DFT results

| Compound | Method | Remark | Activation barrier with respect to the separately adsorbed reactants [eV] |
|---|---|---|---|
| Al(N(CH₃)₂)3* + TiCl₄* → Al(N(CH₃)₂)3Cl* + TiCl₃* on the Al-terminated Al₃Ti(110) surface | RPBE//rev-vdW-DF2 | - | 1.26 |
| reaction H₂* + Cl* → HCl* + H* on Al-terminated RuAl(100) | r2SCAN+rVV10//rev-vdW-DF2 | the same calculation in rev-vdW-DF2 missed its lab check; probably too high; only an estimate, as no saddle converged; the top lies below the separated reactants or products | 1.43 |